{"formula": "RuAl", "sg": "Pm-3m", "case": "adsorbed atomic N on the (110) surface, unreconstructed, with the step along [1-11], on the vicinal (5 4 -1) surface with terraces 10.9 Å wide, one N per 10.3 Å of step, with N at the step, bonded to 1 Ru of the step's edge", "xc": "PBEsol", "vertical distance above the unrelaxed step edge [Å]": 1.05, "lateral offset from the unrelaxed step edge toward the lower terrace [Å]": 0.61, "nearest N–Ru separation [Å]": 1.75}